First-principles data

Na4PbS4 (P-421c) was studied in DFT (r2SCAN), where its mean Na Bader volume equals 10.2 Å^3, its mean Pb Bader volume equals 22.9 Å^3 and its mean S Bader volume equals 38.5 Å^3.

Mg$_5$Ga$_3$ (Fmmm, no. 69) was studied in DFT (r2SCAN), where its Ga 4s PDOS per atom integrated over occupied states equals 1.6, its band center ε_4s − E$_F$ of occupied Ga states equals -5.99 eV, its Ga 4p PDOS per atom integrated over occupied states equals 3.1 and its band center ε_4p − E$_F$ of occupied Ga states equals -2.79 eV.

Within DFT (r2SCAN), BaNd$_2$PtO$_5$ (P4/mbm, no. 127) is found to have a m$_e$* (DOS) of 1.2 m_e, a 300 K effective density of conduction-band states N$_C$ of 3.2e+19 per cm³, a CB1–CB2 separation of 0.00 eV, an effective mass of holes of 2.5 m_e, an effective hole mass for density of states calculations of 3.3 m_e and a N$_V$ (300 K) of 1.5e+20 per cm³.

Within r²SCAN shifted to the HSE06 gap, Sc$_3$Pu(BO$_3$)$_4$ (C2, no. 5) is found to have a direct optical absorption onset E$_{onset}$ at 1 μm⁻¹ of 3.85 eV, a computed energy difference ΔE (absorption onset minus band gap) of 0.25 eV, a direct optical absorption onset E$_{onset}$ at 10 μm⁻¹ of 6.57 eV, a coefficient of direct absorption for 589 nm light of 0.00 per μm and a limiting efficiency of a 0.5-micrometre-thick solar cell based on the direct absorption spectrum of 0.2 %.